Simulation summary

Ba2O6SnTi (Fm-3m)
functional: MACE-MPA-0 (machine-learned potential)
mean atomic volume: 14 Å³/atom

boron nitride (BN) (Fmm2)
functional: GFN1-xTB (tight binding)
lowest Γ-point phonon frequency excluding acoustic modes (imaginary reported as negative): 635.3 cm^-1

Al3PSb2 (P3m1)
functional: PBE
mean atomic volume: 27 Å³/atom

BaHf2O6Sr (P4/mmm), biaxial ε∥ = +0.5%, (110) plane
functional: PET-OMAD-S (machine-learned potential)
strain energy per atom: 0.706 meV/atom
mean in-plane stress σ∥ (positive = tensile): 1.594 GPa

NiPd (Pm-3m), pressurized to 1.5 GPa
functional: PBEsol+SOC
total magnetic moment per atom: 0.4 μB per atom

Al2B4N5Sb (Amm2)
functional: PBE+D3(BJ)
theoretical energy band gap: 0.6 eV

AsBGaN (R3m)
functional: PET-OMat-S (machine-learned potential)
elastic constant C44: 64.83 GPa

HfO4W (C2/m)
functional: MACE-MPA-0 (machine-learned potential)
remark: doubtful: it relaxed to a cell whose proportions differ from the given one's by over 8%
B0: 143 GPa

Cu2O4Zn (I4_1/a)
functional: PET-OMAD-S (machine-learned potential)
mean atomic volume: 10 Å³/atom

O4SiSn (P2_1/c)
functional: PBEsol+U
mean atomic volume: 10 Å³/atom

Al2BInSb4 (Pmm2)
functional: PET-OMAD-S (machine-learned potential)
lowest Γ-point phonon frequency excluding acoustic modes (imaginary reported as negative): 35.59 cm^-1

Na2TaNbO6 (P4/mmm)
functional: SevenNet-0 (machine-learned potential)
mean atomic volume: 13 Å³/atom

Br2P2Y2Zn (R3m), using the Y2CdP2Br2 cell parameters
functional: AM05
remark: doubtful: the gap is so narrow that the bands may be inverted
directional harmonic mean hole mass ⟨1/mh*⟩⁻¹: 5.837 m_e

InGaSSe, sheet
functional: HSE06@PBE
theoretical energy band gap: 2.8 eV

Ge2NiTi (Pmn2_1), biaxial ε∥ = -1.5%, (001) plane
functional: SevenNet-l3i5 (machine-learned potential)
remark: doubtful: it relaxed to a cell whose proportions differ from the given one's by over 8%
strain energy per atom: 4.052 meV/atom
mean in-plane stress σ∥ (positive = tensile): -2.899 GPa

PbCd2S2Se (P3m1)
functional: PBEsol
remark: without LO-TO splitting
highest phonon wavenumber at q = 0 (without LO–TO splitting): 258 cm^-1

Hf3Si4Zr (Pm)
functional: r2SCAN
average DOS within approximately ±0.2 eV of the Fermi level: 0.219 states/eV per atom

tungsten mononitride (WN) (P6_3mc)
functional: rSCAN
remark: doubtful: it includes the strain energy of another functional's geometry
formation energy per atom: -0.2 eV per atom
measured: WN (δ, WC-type, P-6m2): formation enthalpy = -24.5 kJ/mol, or -0.127 eV/atom (298 K)

BaF8Sr3 (R-3m), biaxial ε∥ = -0.5%, (0001) plane
functional: PBEsol
out-of-plane strain ε⊥ for the (0001) orientation: 0.450 %

Al6Cu3Mn2Re (C2/m)
functional: PBE
average DOS within approximately ±0.4 eV of the Fermi level: 0.482 states/eV per atom
near-EF spin polarization: -23.49 %
maximum site-projected spin moment: 2.405 Bohr magnetons

O8Ti3Zr (Cmmm), +4.5% shear, axes [100] and [010]
functional: PBE0
theoretical energy band gap: 4.3 eV

Ba3ZrTi2O9 (P4mm), at 20 GPa
functional: PBEsol
theoretical Eg (direct): 1.977 eV

Mn3CuP2O9 (P-1)
functional: PBE+U
mean atomic volume: 12 Å³/atom

IrNi2Au (Pmmm)
functional: SevenNet-0 (machine-learned potential)
mean atomic volume: 13 Å³/atom